Computed values

HSE06 predicts that the (011) face of CuRhSnS₄ (Imma) (outermost layer Cu, subsurface 4 S, from the bulk band edges) has an electron affinity χ of 5.19 eV.
r2SCAN+rVV10 gives the (100) face of AgTa₂F₁₂ (P1̄) (outermost layer F, subsurface 2 F, from the bulk band edges) an ionization potential of 9.60 eV.
r2SCAN+rVV10 gives a neutral tellurium monovacancy in chalcopyrite copper gallium telluride (I4̄2d) (Te-rich) a ΔEf of 2.78 eV.
r2SCAN with HSE06 band edges predicts that Tb vacancy in Tb3CuSiSe7 (P63) (remark: further charges may be stable; 4f levels left out) has a (1+/1-) CTL above the VBM of 0.41 eV, a (1+/1-) CTL below the CBM of 1.94 eV, a (2-/3-) CTL above the VBM of 1.04 eV and a (2-/3-) CTL below the CBM of 1.31 eV.